First-principles data

Compound & Space group & Case & Theory & Average nearest-neighbor distance [Å] & Film thickness (nucleus to nucleus) [Å] & Shortest interatomic contact [Å] \\
\hline
PdNiGe2 & P21/m & (010) surface, 5.3 Å film & PBE & 2.373 & 3.467 & 2.308 \\